crystal	space group	functional	average DOS within approximately ±0.2 eV of the Fermi level [states/eV per atom]
ordered V₃Al₀.₅Ga₀.₅	Amm2, orthorhombic	LDA	0.772